Simulation summary

## a-InGaZnO (In:Ga:Zn = 3:2:1), O atom (bonded to 2 In and 2 Zn; to 3 In and 2 Zn without the defect; 2.54 Å from the defect) at an O vacancy holding one H (charge +1; as H on metal; the missing O was bonded to 1 In, 1 Ga and 1 Zn; nearest metals Ga at 1.8 Å, Zn at 1.9 Å, In at 2.3 Å, Ga at 3.2 Å and Ga at 3.5 Å)
DFT-r2SCAN results
remark: not checked against measurements; a learned potential made the glass; without the cell's charged background, about 0.2 eV higher per unit of positive charge; with the core hole its sign may differ
initial-state O 1s core-level binding energy shift relative to the O average in the defect-free film: 0.22 eV
O 1s BE shift (initial state only, same atom, defective minus pristine): 0.33 eV